Simulation summary

Cu2Er2O5 (Pna2_1, no. 33), (001) surface, outermost layer half a layer of O, subsurface Cu, from the bulk band edges by HSE (remark: 4f levels left out) -> ionization potential 6.81 eV
SnB4S7 (Pmn2_1, no. 31), (100) surface, outermost layer BS2, subsurface S, from the bulk band edges by HSE -> ionization potential 6.20 eV
Ga2SrSe4 (Cccm, no. 66), (010) surface, outermost layer half a layer of Sr, subsurface Se, from the bulk band edges by HSE -> ionization potential 4.68 eV
Ruddlesden–Popper Ti3La2Li2O10, (001) surface, outermost layer half a layer of Li, subsurface O, from the bulk band edges by HSE -> ionization potential 6.47 eV
CuLa3O6 (P2/m, no. 10), (110) surface, outermost layer O, subsurface O and LaO, from the bulk band edges by r²SCAN -> ionization potential 5.56 eV
Ca3SeS2 (P-3m1), (10-10) surface, ending in Ca (out of CaS) over S (out of CaS) and CaSe, from the bulk band edges by r²SCAN -> ionization potential 3.03 eV
Sr4CaTe5 (I4/mmm), (001) surface, ending in SrTe over SrTe and CaTe, from the bulk band edges by r2SCAN+rVV10 -> ionization potential 4.67 eV
ZnLa2O4 (C2/m, no. 12), (111) surface, outermost layer Zn, subsurface O, from the bulk band edges by r²SCAN -> ionization potential 5.23 eV
Bi2O3 (P-42_1c, no. 114), (100) surface, outermost layer O, subsurface Bi and O, from the bulk band edges by r²SCAN -> ionization potential 5.77 eV
LiMgN2H18B3 (P6_3/m, no. 176), (10-10) surface, outermost layer 2 H, subsurface H, from the bulk band edges by HSE -> ionization potential 6.97 eV
VIrGe (F-43m), (110) surface, ending in VIrGe over VIrGe, from the bulk band edges by r²SCAN -> ionization potential 4.75 eV
YF3 (P-3c1, no. 165), (10-11) surface, outermost layer F, subsurface half a layer of F, half a layer of F and Y, from the bulk band edges by HSE -> ionization potential 10.63 eV